PET-OMAD-S (machine-learned potential) run on TiV2Ir (Ama2, #40) finished: enthalpy of formation = -0.52 eV per atom
SevenNet-l3i5 (machine-learned potential) run on KLiCdO2 (C2/m) finished: enthalpy of formation = -1.36 eV per atom